Calculated properties

formula; case; method; Wiberg bond order from Sc to the ligand's O on N; Wiberg bond order from Sc to the ligand's amine N; lowest Wiberg bond order from Sc to water; highest Wiberg bond order from Sc to water
aqueous [Sc(NH2O)(H2O)5]²⁺; "distorted pentagonal bipyramidal, singlet, ligand bound by 1 O on N and 1 amine N; ligand, in any protonation state: hydroxylamine"; ωB97M-V/SMD//B3LYP-D4 with no outer waters; 0.66; 0.39; 0.28; 0.35